First-principles data

Compound, Case, Functional, Remark, "log10 of the reactive sticking coefficient at 300 °C, neglecting site blocking by the layer"
decomposition of surface-bound CH3CH(CH3)OH to surface-bound CH3CH(CH3)O and H on Ru(0001) with 4.9 coadsorbed C2H5 per nm², 1.02 nm² cell, harmonic transition-state theory on r²SCAN+rVV10//rev-vdW-DF2, "the same calculation in rev-vdW-DF2 missed its lab check on clean surfaces' barriers; the layer has a lower arrangement that the search missed; the search may have missed a lower arrangement of the layer; any barrier to entering the layer is left out; may be too fast, as any rise to the separated fragments isn't counted", -2.1
the reaction CH3CH2OH* → CH3CHOH* + H* on Mo(110) precovered with 2.3 acac per nm², "1.75 nm² cell, acac: acetylacetonate", harmonic transition-state theory on r²SCAN+rVV10//rev-vdW-DF2, the same calculation in rev-vdW-DF2 missed its lab check on clean surfaces' barriers; the layer has a lower arrangement that the search missed; any barrier to entering the layer is left out, -3.1